Computed values

Q: What does optB86b-vdW give for a (11-20) slab of WSiC2 (P3m1) (t_film = 4.6 Å) (remark: doubtful: it includes the strain energy of another functional's geometry)?
A: The surface energy is 2.36 J/m².